Computed values

MnP-type iron monophosphide in Pnma by rev-vdW-DF2 → formation energy -0.67 eV per atom [experiment: formation enthalpy -117 kJ/mol (298 K)]
InSb, sheet by PBE+D3(BJ) (remark: doubtful: it includes the strain energy of another functional's geometry) → formation energy 0.29 eV per atom
cubic perovskite calcium titanium oxide by TPSS (remark: doubtful: it includes the strain energy of another functional's geometry) → formation energy -3.16 eV per atom [experiment: CaTiO3 (perovskite, Pnma): formation enthalpy -1661 kJ/mol (298.15 K)]
hexagonal Cd1 Mg14 Sb1 in P$\bar{6}$m2 by MACE-MPA-0 (machine-learned potential) → formation energy -0.05 eV per atom